Simulation summary

rhombohedral K$_{3}$Ag$_{3}$As$_{2}$ (R$\bar{3}$m, no. 166) / LAK / computed largest eigenvalue gap in the neighborhood of the Fermi level: 1.521 eV / computed electronic gap between occupied and empty levels: 1.521 eV
triclinic Mo$_{2}$NiAl$_{9}$ (P1, no. 1), neutral Al vacancy (site 5 of 5), 36-atom cell, μ$_{i}$ = μ$_{i}$(pure element) / DFT-r2SCAN / ΔE$_{f}$: 2.3 eV
trigonal Hf$_{3}$S$_{5}$Te (P31m, no. 157), atomically thin sheet, 4-layer slab / HSE06+D3 (remark: doubtful) / conduction band minimum below the vacuum level: 4.8 eV
monoclinic InAl$_{2}$N$_{2}$As (Cm, no. 8), C replacing N (site 1 of 4), 1/12 substitution / DFT-r2SCAN / a-axis lattice constant: 13.16 Å / unit-cell edge length b: 3.460 Å / c-axis lattice parameter: 8.575 Å / mean distance between the dopant and its 3 nearest neighbours: 1.989 Å / ΔV$_{atom}$/V$_{atom}$: 0.180 %
Hf6CuZn5 (Immm), (001) surface, 20.7 Å film / r²SCAN+SOC (remark: doubtful: it includes the strain energy of another functional's geometry) / surface energy γ: 1.9 J/m^2
HfZrGe2 (Pmc21), Ga substituting for Ge (next to 2 Ge, 4 Hf and 3 Zr), 1 in 16 / HSE12s / density of states N(E) averaged over approximately E$_{F}$ ± 0.4 eV: 0.263 states/eV per atom
hexagonal Ti$_{2}$PtNiAl$_{2}$ (P$\bar{6}$m2, no. 187), neutral Ti-on-Pt antisite defect, 36-atom supercell / DFT-r2SCAN / mean outward NN displacement Δr around the defect: 0.029 Å / maximum displacement of a host atom from its unrelaxed position: 0.160 Å
rhombohedral PtNiO$_{2}$(11$\bar{2}$0) slab (R$\bar{3}$m, no. 166), d$_{slab}$ = 5.7 Å / DFT-HSE06 (remark: not the ground state; doubtful) / WF: 5.2 eV
tetragonal FeRh$_{2}$Pt (I$\bar{4}$m2, no. 119) / DFT (LDA) / density of states N(E) averaged over approximately E$_{F}$ ± 0.2 eV: 1.309 states/eV per atom / Fermi-surface average of v$_{F}$: 2.650 10⁵ m/s / DOS spin polarization near E$_{F}$: -1.28 % / maximum atom-resolved spin moment: 2.850 μ_B
BaBePH (P3m1) / DD-RSH-CAM / computed energy gap: 2.2 eV
MgFeAlO4 (Imma), neutral Mg vacancy, 28-atom cell, from the pure elements / DFT-HSE06 (remark: doubtful: it includes the strain energy of another functional's geometry) / ΔE$_{f}$: 9.7 eV
monoclinic HfZr$_{2}$S$_{3}$Se$_{3}$ (Cm, no. 8) / rev-vdW-DF2 / computed energy gap: 0.5 eV
tetragonal Co$_{2}$ZnAl$_{3}$ (P4/mmm, no. 123) / r²SCAN+rVV10 / E$_{f}$: -0.3 eV/atom
tetragonal Ta$_{5}$Te$_{2}$ (I4/mmm, no. 139) / rVV10 / mean atomic volume: 22 Å^3/atom
Cu4CrSe4 (I-42m), neutral Cr vacancy, 36-atom cell / DFT-r2SCAN / mean outward NN displacement Δr around the defect: 0.014 Å / maximum displacement of a host atom from its unrelaxed position: 0.140 Å
ZrSe$_{2}$I$_{2}$, Hf replacing Zr in a sheet, 16.7% Hf substitution / DFT-r2SCAN / computed largest eigenvalue gap in the neighborhood of the Fermi level: 1.637 eV / computed electronic gap between occupied and empty levels: 1.637 eV
monoclinic CdZn$_{3}$S$_{4}$(0 1 0) slab (Cm, no. 8), d$_{slab}$ = 7.7 Å / GAM / conduction band minimum below the vacuum level: 3.6 eV
triclinic SnGe$_{13}$ (P1, no. 1), As replacing Ge (site 12 of 13), 1/26 substitution / DFT-PBEsol / density of states N(E) averaged over approximately E$_{F}$ ± 0.4 eV: 0.176 states/eV per atom
LuSb2O4Cl (#123), P_O center, 1/16 substitution / HISS (remark: doubtful: the cells may differ in a second way, such as a distortion that only some of them made, so their differences needn't come from the stated change) / computed largest eigenvalue gap in the neighborhood of the Fermi level: 1.934 eV / computed electronic gap between occupied and empty levels: 1.934 eV
orthorhombic V$_{3}$C (Pnma, no. 62) / rev-vdW-DF2 (remark: doubtful: it includes the strain energy of another functional's geometry) / E$_{f}$: -0.4 eV/atom
hexagonal TiNbCN (P$\bar{6}$m2, no. 187), neutral Nb vacancy (next to 4 C and 1 N), 36-atom supercell / DFT-PBEsol / density of states N(E) averaged over approximately E$_{F}$ ± 0.4 eV: 0.382 states/eV per atom
trigonal NaCu$_{4}$S$_{4}$ (P$\bar{3}$m1, no. 164), neutral Na vacancy, 36-atom supercell / DFT-PBEsol / density of states N(E) averaged over approximately E$_{F}$ ± 0.4 eV: 0.305 states/eV per atom
tetragonal NiCu$_{3}$(1 1 0) slab (P4/mmm, no. 123), d$_{slab}$ = 3.5 Å / r²SCAN+SOC / surface energy γ: 1.9 J/m^2
orthorhombic Ca$_{2}$PF(0 1 0) slab (Pmmn, no. 59), d$_{slab}$ = 8.5 Å / DFT-PBEsol / ionization potential: 2.1 eV
rhombohedral RbErO$_{2}$(11$\bar{2}$0) slab (R$\bar{3}$m, no. 166), d$_{slab}$ = 5.2 Å / DFT-PBEsol / mean nearest-neighbour (NN) spacing: 2.347 Å / film thickness (nucleus to nucleus): 4.038 Å / minimum distance between any two atoms: 2.122 Å
tetragonal V$_{5}$S$_{4}$ (I4/m, no. 87), P replacing S, 1/12 substitution / DFT-HSE06 (remark: doubtful: it includes the strain energy of another functional's geometry) / substitution energy E$_{sub}$: 0.2 eV
monoclinic Ag$_{4}$ZnIn$_{2}$(0 0 1) slab (C2/m, no. 12), d$_{slab}$ = 14.6 Å / HSE12s (remark: doubtful) / density of states N(E) averaged over approximately E$_{F}$ ± 0.2 eV: 0.289 states/eV per atom
HfZrTi$_{2}$Se$_{8}$, Br replacing Se (next to 2 Ti and 1 Zr) in a sheet, 1/32 substitution / DFT-r2SCAN / a-axis lattice constant: 7.380 Å / unit-cell edge length b: 12.78 Å / height difference Δz between the highest and lowest atoms: 3.145 Å / mean distance between the dopant and its 3 nearest neighbours: 2.820 Å / per-atom area change ΔA/A$_{0}$: 0.161 %
orthorhombic MgSc$_{6}$Cu$_{5}$ (Cmmm, no. 65) / MACE-MPA-0 (machine-learned potential) / mean atomic volume: 18 Å^3/atom
rhombohedral Ti$_{2}$VMoC$_{4}$(11$\bar{2}$0) slab (R3m, no. 160), d$_{slab}$ = 4.5 Å / HSE12s (remark: doubtful: it includes the strain energy of another functional's geometry) / surface energy γ: 3.6 J/m^2
tetragonal Y$_{2}$FeIr$_{4}$P$_{3}$ (P$\bar{4}$m2, no. 115), Ni replacing Fe, 1/4 substitution / DFT-HSE06 / density of states N(E) averaged over approximately E$_{F}$ ± 0.4 eV: 0.203 states/eV per atom / DOS spin polarization near E$_{F}$: 1.01 % / cell spin magnetic moment: 9.625 μ_B / maximum atom-resolved spin moment: 3.197 μ_B
rhombohedral Ag$_{2}$Cu$_{3}$Al$_{2}$ (R3m, no. 160), neutral interstitial C atom, 28-atom supercell / DFT-PBEsol / density of states N(E) averaged over approximately E$_{F}$ ± 0.4 eV: 0.312 states/eV per atom